Q: What does DFT-r2SCAN give for GaInAsSb (P3m1, trigonal)?
A: The density of states within about 0.2 eV of the Fermi energy is 0.074 states/eV per atom.

Q: What does DFT-HSE06 give for the Ir-Sn compound IrSn₂ (I4/mcm, tetragonal) (same cell size and shape as CoSn₂)?
A: The density of states within about 0.2 eV of the Fermi energy is 0.202 states/eV per atom.